formula	system	theory	remark	result
am-InGaZnO₄	Ga atom (bonded to 5 O; 1.98 Å from the defect) at an O vacancy (charge +2; the missing O was bonded to 1 In, 1 Ga and 2 Zn; nearest metals Ga at 2.0 Å, Zn at 2.1 Å, Zn at 2.2 Å, In at 2.4 Å and Ga at 3.5 Å)	LAK on r2SCAN geometries	such values missed their lab check; a learned potential made the glass	NQCC C_Q for Ga-71 -11.4 MHz
the gas-phase ligand exchange InF3 + SiH2Cl2 → InClF2 + SiH2ClF	-	r2SCAN-D4//ωB97X-D3(BJ)	not checked against measurements	ΔH_rxn at 298 K -103.9 kJ/mol
beta-Si₃N₄	oxygen interstitial paired with carbon at the nitrogen position, charge +2, spin 1/2, on the N site with 3 Si at a mean 1.73 Å, about C1 symmetry, nucleus: Si with 3 N at 1.70 to 1.72 Å and 1 C at 1.85 Å, 1.85 Å from the atom with the most spin	r2SCAN on HSE06 geometries	the isotropic part lacks core polarization	isotropic HFCC of ²⁹Si 41.6 MHz; anisotropic HF interaction constant b for ²⁹Si (defined by A∥ = a + 2b) 2.66 MHz
substitutional N at the O site in a-InGaZnO with In:Ga:Zn = 4:1:1	in place of an O atom that was bonded to four In atoms at 2.05, 2.18, 2.26 and 2.46 Å	DFT-r2SCAN	a learned potential made the glass; not checked against measurements, and a related check on crystals missed; the RPA puts such levels lower in energy; one site in one model	(1+/1-) defect level below the bottom of the conduction band 0.15 eV
tetragonal (P42/nmc) phase of Hf₀.₅Zr₀.₅O₂ doped with Dy on 12.5% of cation sites, with 3.12% of the O sites vacant for charge compensation	0 GPa, Hf₁₄Zr₁₄Dy₄O₆₂ quasirandom supercell, single configuration	DFT (LDA)	the same calculation in r2SCAN+rVV10 missed its lab check; the tetragonal cell is distorted, and is tetragonal only on average; nearer to cubic than to tetragonal	orientationally averaged static dielectric constant, clamped cell 28.1; lowest principal static dielectric constant at constant strain 25.4; intermediate principal static dielectric constant (strain-clamped) 28.7; maximum principal static dielectric constant, strain-clamped 30.1
amorphous In-Ga-Zn oxide (In:Ga:Zn = 2:2:1)	In atom (bonded to 7 O at 2.11 to 2.47 Å), defect-free, quenched sample 2	HSE06 on r2SCAN geometries	such values missed their lab check, which had only other elements; a learned potential made the glass	¹¹⁵In NQCC (C_Q) 217 MHz
wurtzite Ga₀.₇₅Sc₀.₂₅N containing 4.17 at.% boron relative to total cations	single-domain, fully relaxed Ga₃₄Sc₁₂B₂N₄₈ supercell, one special quasi-random structure	DFT (LDA)	the same calculation in r2SCAN+rVV10 missed its lab check	piezoelectric coefficient d33 9.4 pm/V; piezoelectric coefficient d31 -3.8 pm/V; piezoelectric coefficient d15 -3.2 pm/V; effective piezoelectric coefficient d33,f of a clamped film along c 5.82 pm/V
ferroelectric o-phase (Pca21) of bulk Hf₀.₅Zr₀.₅O₂	ordered alloy, at +1% biaxial strain in its (111) plane	PBEsol on r2SCAN+rVV10 geometries	not checked against measurements	optical permittivity normal to (111) 5.32